Mg2AgCuAs2 (space group #115), (0 0 1) surface, 13.3 Å thick layer
functional: vdW-DF2
calculated band gap: 0.00 eV